Simulation summary

- amorphous In-Zn-O with In:Zn = 1:1, O atom (bonded to 2 In and 2 Zn at 2.02 to 2.17 Å), defect-free, quenched sample 1: HSE06 on r²SCAN geometries (remark: such values missed their lab check; a learned potential made the glass) ¹⁷O C_Q -2.76 MHz
- ion-pair process e⁻ + Co(CO)3 → [Co(CO)2]⁻ + [CO]⁺ + e⁻ (gas phase): ωB97M-V//ωB97X-D3(BJ) (remark: not checked against measurements; a ground state's spin is unsure; spin-contaminated) thermochemical threshold at 0 K 14.66 eV
- perovskite compound LaAlO3, (110) film at -2% biaxial strain, space group Imma: r²SCAN+rVV10 (remark: not checked against measurements) CN_eff(Al) 6, maximum displacement of aluminum atoms from their ideal sites 0.00 Å, maximum displacement of oxygen atoms from their ideal sites 0.19 Å
- polar orthorhombic (Pca21) Hf0.5Zr0.5O2 with Al on 6.25% of the cation sites, Si on 3.12% of the cation sites and compensating vacancies on 1.56% of the O sites, stress-free, one quasi-random Zr15Hf14Al2SiO63 cell, uniform polarization reversal with oxygen crossing the cation planes, through Pbcm: LDA (remark: not checked against measurements; the polar phase is strongly distorted) transition-state energy for polarization switching, relative to the initial polar state 151.4 meV per formula unit, end-point energy difference of the switching path (final minus initial) at fixed dopant arrangement 21.6 meV per formula unit, c-axis spontaneous polarization, half the polarization change on switching 79.8 μC cm⁻²
- As1 B1 in F-43m, No. 216, Frank partial of vacancy type, Burgers vector 1/3⟨111⟩, line along ⟨110⟩, fault plane (111), lowest core structure found, dipole array with cores 14 Å apart: r2SCAN (remark: not checked against measurements) minimum B-As bond length in the As core 2.00 Å, maximum B–As bond length at the As core 2.34 Å, length of the shortest arsenic-arsenic bond at the As core 2.54 Å, length of the most extended arsenic–arsenic bond at the arsenic core 2.71 Å
- CaTiO3 (perovskite, 8 f.u. cell, 1 Zr in place of Ti), stress-free, space group P1, pseudocubic axes a ≤ b ≤ c: r²SCAN+rVV10 (remark: not checked against measurements; includes local shifts around the defects) mean Ti polar displacement ⟨ua⟩ 0.001 Å, average b-axis polar displacement of titanium atoms 0.041 Å, site-averaged Ti polar displacement δc 0.046 Å
- phosphosilicate glass (PSG) with P:Si = 1:8 (Si32P4O74 model), reaction P=O + HF → P(F)-OH of one molecule with one P=O bond, at one 1.45 Å bond picked for a low product, with the attacked P bonded to 4 O, and the double bond's O to 1 P, in the product: r²SCAN+rVV10 (remark: the glass is a bond-switching model) Bader effective charge of the P being attacked 3.81 e, q_Bader(double-bond O) -1.37 e, partial charge (Bader) on the molecule's F -0.82 e, Bader charge on the transferred H atom 0.64 e
- CCHCCHCH(C)O + O → CCHCCCH(C)O + OH reaction with all species adsorbed on Ru(10-15): harmonic transition-state theory on rev-vdW-DF2 (remark: this method missed its lab check on barriers) base-10 logarithm of the per-site forward rate constant in s⁻¹ at 200 °C and unit coverages -4.0, base-10 logarithm of the per-site forward rate constant in s⁻¹ at 300 °C and unit coverages -0.8, base-10 logarithm of the per-site forward rate constant in s⁻¹ at 400 °C and unit coverages 1.4, log10 of the backward rate constant in site⁻¹ s⁻¹ at 300 °C and unit coverages 1.9
- monoclinic Hf0.5Zr0.5O2, space group P21/c, doped with magnesium (3.12% of cation sites) and containing 1.56% compensating oxygen vacancies, clamped to the polar phase's (001) plane at -2% biaxial strain, in its own lowest orientation, one quasi-random Zr16Hf15MgO63 cell: r²SCAN+rVV10 ⟨Z*⟩ of Mg 2.26 e, ⟨Z*⟩ of Hf 5.15 e, ⟨Z*⟩ of Zr 5.24 e, ⟨Z*⟩ of O -2.59 e
- reaction Ru(acac)2* + H* → Ru(acac)* + Hacac* on Ru/Si-terminated CsCl-type RuSi(110), Hacac: acetylacetone (enol), acac: acetylacetonate: harmonic transition-state theory on optB88-vdW//rev-vdW-DF2 (remark: the same calculation in rev-vdW-DF2 missed its lab check on barriers; the surface itself rearranges; the barrier may be too low, as DFT didn't follow the whole path; DFT didn't follow the whole path) base-10 logarithm of the per-site forward rate constant in s⁻¹ at 200 °C and unit coverages 1.4, base-10 logarithm of the per-site forward rate constant in s⁻¹ at 300 °C and unit coverages 3.6, base-10 logarithm of the per-site forward rate constant in s⁻¹ at 400 °C and unit coverages 5.1, log10 of the backward rate constant in site⁻¹ s⁻¹ at 300 °C and unit coverages 8.8
- aqueous [Zr(NO2)(OH)3(H2O)2] complex, distorted octahedral, singlet, ligand bound by 1 O; ligand, in any protonation state: nitrite: B3LYP-D4/C-PCM with no outer waters Zr–O bond distance to the ligand 2.296 Å, shortest Zr–OH bond length 1.987 Å, length of the longest zirconium–hydroxide bond 1.993 Å, shortest Zr–O(aqua) bond length 2.284 Å, max. zirconium–water bond length r(Zr–Ow) 2.338 Å
- Nb1 Si2 in P6222, No. 180, niobium-site titanium (Ti_Nb): PBEsol (remark: not checked against measurements) formation energy above that of the most favorable Ti site, at the Nb-rich extreme where the formation energy of a native defect falls to zero 0.96 eV, formation energy above that of the most favorable Ti site, at the Si-rich extreme where the formation energy of a native defect falls to zero 0.00 eV, formation energy relative to the most stable Ti site, at the midpoint of the chemical potential range 0.00 eV
- the gas-phase dissociative ionization e⁻ + RhH(CO)3 → RhH(CO)2 + CO⁺ + 2 e⁻: B2GP-PLYP-D3(BJ)//ωB97X-D3(BJ) (remark: not checked against measurements) thermochemical threshold at 0 K 15.61 eV
- bixbyite In2O3 in Ia-3, Y on In's site, C2-symmetric In site, neutral: r²SCAN + T-matrix and Boltzmann transport (remark: this method missed its lab check) defect concentration for a 10% reduction in lattice thermal conductivity at 300 K 9.6e+20 cm^-3
- gas-phase dissociative electron attachment e⁻ + GeH3(NHMe) → GeH2(NHMe)⁻ + H: PBE0-D3(BJ)//ωB97X-D3(BJ) (remark: not checked against measurements) thermochemical threshold at 0 K 1.87 eV
- O-covered Mo(110) (0.50 ML, threefold sites, 2×1), O atom (in CO; bonded to C) of reacted Mo(CO)6 (split into C5MoO5 (on Mo and O) and CO (on Mo)), coverage 0.89 per nm²: PBEsol ΔSCF on r²SCAN+rVV10 geometries (remark: its lab check passed, but had no case like this; other products may be lower) O 1s core-level binding energy (CLBE, Fermi-level reference, aligned to one measured peak) 531.44 eV
- oxygen adatom on free-standing single-layer 1T-SnS2: HSE06 (remark: the same atoms are lower as another defect; such sites, shapes and spins missed their lab check) μ_spin, net, at charge 0 0.0 μ_B, O–S bond length to the nearest neighbor (q = 0) 1.57 Å, vertical distance of O above the outermost atomic plane, charge 0 0.28 Å, net atomic charge of O from Bader analysis, charge state 0 -1.25 e
- a single W adatom on β-Si3N4(10-10) with 4.5 NH2 and 4.5 NH per nm², unreacted with the surface: rev-vdW-DF2 (remark: the same calculation in r2SCAN+rVV10 missed its lab check; may include a change of the surface itself; rests on an intact structure that is metastable against reacting with the surface) atomic binding energy to the surface, referenced to the atom in vacuum (positive if bound) 1.22 eV
- surface reaction CCHCHCHCHC_ads → CHCHCHCHC_ads + C_ads over Ir(111): harmonic transition-state theory on RPBE//rev-vdW-DF2 log10 of the forward rate constant in s⁻¹ at 200 °C -3.0, log10 of the forward rate constant in s⁻¹ at 300 °C 0.1, log10 of the forward rate constant in s⁻¹ at 400 °C 2.2, log10 of the backward rate constant in site⁻¹ s⁻¹ at 300 °C and unit coverages 1.0
- AlN with 8.33% cation-site In doping in the layered-hexagonal (h-BN-type) phase, layers held planar, clamped to the wurtzite phase's (0001) plane at 0% biaxial strain, one quasi-random Al44In4N48 cell: HSE06 on r²SCAN+rVV10 geometries (remark: this method missed its lab check) calculated electronic band gap (counting any defect levels) 4.23 eV
- Cu3Au-type TaIr3: RPBE + Boltzmann transport with electron-phonon scattering (remark: the same calculation in r2SCAN missed its lab check on Hall coefficients for a constant mean free path) ordinary RH at 295 K (low-field limit, negative if electron-like) 4.61 ×10⁻¹⁰ m³/C, Hall mobility limited by electron-phonon scattering at T = 295 K 52 cm2/V·s
- (110)-stacked superlattice of SrO and BaO, both in the sodium chloride structure, 2 and 2 cation planes in turn, stress-free, space group Pmmn, pseudocubic axes a ≤ b: PBEsol (remark: the same calculation in PBEsol on the r2SCAN+rVV10 structure missed its lab check) ε∞ along a 4.10, high-frequency relative permittivity ε∞ in the b direction 4.10, c-axis electronic dielectric constant 4.15
- gaseous AlH(iPr), name: hydrido(isopropyl)aluminium: binary-encounter-Bethe (BEB) theory on Hartree-Fock orbitals with an ωB97M-V threshold (remark: not checked against measurements) total cross section for ionization by electron impact at 50 eV 12.0 Å², total cross section for ionization by electron impact at 70 eV 12.2 Å², total cross section for ionization by electron impact at 100 eV 11.6 Å², total cross section for ionization by electron impact at 200 eV 8.80 Å², total cross section for ionization by electron impact at 500 eV 5.00 Å², total cross section for ionization by electron impact at 1000 eV 2.99 Å²
- perovskite compound PrScO3, stress-free, space group Pnma, pseudocubic axes a ≤ b ≤ c: PBEsol on r²SCAN+rVV10 geometries (remark: not checked against measurements) site-averaged aa component of the Pr Born effective charge tensor 3.72 e, bb component of the Born effective charge tensor averaged over Pr sites 4.16 e, ⟨Z*cc⟩ of Pr 4.16 e, site-averaged aa component of the Sc Born effective charge tensor 4.03 e, bb component of the Born effective charge tensor averaged over Sc sites 4.06 e, ⟨Z*cc⟩ of Sc 4.06 e
- amorphous oxide with a metal composition of In:Ga:Zn = 1:4:1, O atom (bonded to 2 In and 2 Ga; 2.77 Å from the defect) at interstitial H (charge -1; as H on metal; nearest metals Ga at 1.6 Å, Ga at 2.2 Å, Ga at 3.2 Å, Ga at 3.3 Å and In at 3.4 Å): r2SCAN (remark: not checked against measurements; a learned potential made the glass; usually not the lowest form at this charge; includes a lasting rearrangement of the glass; without the cell's charged background, about 0.2 eV higher per unit of positive charge; with the core hole its sign may differ) initial-state O 1s core-level binding energy shift relative to the O average in the defect-free film -0.11 eV, O 1s binding energy shift in the initial-state approximation, relative to the same atom without the defect -0.03 eV
- bare (010) surface of NiSi (space group Pnma, b < a and b < c), Br atom (in Br3Si; bonded to Si, and to Ni of the surface) of reacted SiBr4 (split into Br3Si (on Ni and Si) and Br (on Si)), coverage 0.89 per nm²: PBEsol ΔSCF on r²SCAN+rVV10 geometries (remark: not checked against measurements; the thin slab distorts; the surface is metastable, as it has a lower form; other products may be lower) Br 3d5/2 CLS vs. Si-bonded Br in gas-phase SiBr4 (WF of the adsorbate-free surface added) -2.11 eV
- the gas-phase ligand exchange Ta(CH3O)5 + BH3 → TaH(CH3O)4 + BH2OCH3: ωB97X-D3(BJ) Ta-H distance (new bond, first product) 1.79 Å, Mayer bond order (MBO) of the newly formed Ta–H bond in the first product 0.98, q_Hirshfeld(Ta) in product 1 0.78 e, length of the newly formed B–O bond in the second product 1.34 Å, Mayer bond index for the B-O bond formed in the second product 1.38, Hirshfeld atomic charge of B in the second reaction product 0.19 e
- P42/nmc tetragonal HfO2 containing 18.8% tin on the metal sites, stress-free, one quasi-random Hf26Sn6O64 cell: PBEsol (remark: not checked against measurements; the tetragonal cell is distorted, and is tetragonal only on average) mean electronic dielectric constant 5.09
- the gas-phase dissociative electron attachment e⁻ + W(NtBu)(NMe2) → W(NtBu)⁻ + NMe2: r²SCAN-D4//ωB97X-D3(BJ) (remark: not checked against measurements; a ground state's spin is unsure) thermochemical threshold at 0 K 2.94 eV
- reaction CHF2CF2CH2F(g) + e⁻ → CHF2CF2⁺(g) + CH2F(g) + 2e⁻, parent molecule: 1,1,2,2,3-pentafluoropropane: B2GP-PLYP-D3(BJ)//ωB97X-D3(BJ) (remark: this method's mean absolute error is over its lab check's limit) thermochemical threshold at 0 K 12.85 eV
- gaseous TiMeCl3, name: trichloro(methyl)titanium: ωB97X-D3(BJ) titanium–carbon distance 2.015 Å, Ti–Cl interatomic distance (central atom to ligand) 2.175 Å, C-Ti-Cl bond angle 105 deg, angle between two Ti–Cl bonds 114 deg
- isolated neutral Kr–Ir atom pair, lowest electronic state found: scalar-relativistic r²SCAN HOMO energy at 0.35 Å -3.29 eV, HOMO energy at 0.4 Å -4.08 eV, HOMO energy at 0.45 Å -4.36 eV, HOMO energy at 0.5 Å -3.98 eV, HOMO energy at 0.6 Å -3.31 eV, HOMO energy at 0.7 Å -3.20 eV